{"compound": "Ga vacancy with added 3 H near the interface of amorphous Al2O3 on β-Ga2O3(-201)", "system": "2.3 Å into the β-Ga2O3 from interface 1", "method": "HISS", "remark": "one site in one model; not checked against measurements", "binding energy (positive if bound) relative to 3 free H atoms (Fermi level at mid-gap of β-Ga2O3) [eV]": 15.43, "binding energy (positive if bound) relative to 3 free H atoms (Fermi level at the CBM of β-Ga2O3) [eV]": 7.70}